[r2SCAN] Ta4Ti2C3As3 in C2/c: Ti–C nearest-neighbor distance = 2.19 Å, Ta–C nearest-neighbor distance = 2.20 Å, Ti–As nearest-neighbor distance = 2.58 Å
[r2SCAN] NaLi2TlF6 in R3: Li–F nearest-neighbor distance = 1.91 Å, Tl–F nearest-neighbor distance = 2.15 Å, Na–F nearest-neighbor distance = 2.23 Å